First-principles data

When neutral interstitial Pd (Pdᵢ) in tetragonal CaLaPd₅As₂ (P4/mmm) (36-atom simulation cell, with respect to the elemental phases) is calculated with DFT-r2SCAN, the E_f is 1.53 eV.
When Sr3Ca15Bi2Te16 (C2/m) (middle pair) is calculated with DFT-r2SCAN (remark: doubtful: the cells may be in different spin or electronic states, so their differences needn't come from the stated change), the E(pair) − E(isolated defects) is -0.209 eV.
When a (110)-oriented surface of orthorhombic ordered In₀.₅Ga₀.₅Sb (Pmc2₁) (15.4 Å thick film) is calculated with DFT-r2SCAN, the calculated VBM–CBM gap is 0.75 eV. In experiments on bulk In0.5Ga0.5Sb (alloy, F-43m), the band gap is 0.34 eV.
When orthorhombic WAg (Cmme) is calculated with MACE-MPA-0 (machine-learned potential), the average volume per atom is 16.9 Å³/atom.
We ran DFT-r2SCAN on a neutral P-site vacancy (V_P) in tetragonal magnesium germanium phosphide (MgGeP₂) (P4̄m2) (32-atom simulation cell, with respect to the elemental phases) and found that its E_f is 1.84 eV.
We ran rev-vdW-DF2 on a sheet of NbMoS4 (Pmmn) (2 layers) and found that its cleaving energy is 0.42 J/m2.
When tetragonal Ba₈Mg₂InSn (I4/mmm) is calculated with PET-MAD-S 1.6 (machine-learned potential), the bulk modulus is 12 GPa.
We ran DFT-r2SCAN on the (100) surface of MgZnSe2 (Pmn21) (8.2 Å film) and found that its E_vac − E_CBM is 3.33 eV.
We ran DFT-HSE06 on a (100)-oriented surface of tetragonal ordered HgSn₀.₅Si₀.₅As₂ (I4̄) (9.0 Å thick film) (remark: doubtful: it includes the strain energy of another functional's geometry) and found that its E_surf is 0.54 J/m2.
We ran DFT (LDA) on a (110)-oriented surface of monoclinic RuNi₄Al₅ (C2/m) (7.7 Å thick film) and found that its vacuum work function is 4.78 eV.
When tetragonal calcium molybdate (CaMoO₄) (P4/nbm) is calculated with DFT (LDA) (remark: doubtful), the hole effective mass (harmonic mean over directions) is 1.899 m₀.
When the (010) surface of Cu5Sb (C2/m) (5.6 Å film) is calculated with EV93, the vacuum work function is 3.97 eV.